Within GGA-PBEsol, Ra$_{2}$BaSr$_{3}$Se$_{6}$ (space group Cm, No. 8) (remark: doubtful: it relaxed to a cell whose proportions differ from the given one's by over 8%) is found to have a bulk modulus of 41 GPa.
Within GGA-PBEsol, NbTi$_{3}$N$_{4}$ (space group Pmmm, No. 47) is found to have a bulk modulus of 309 GPa.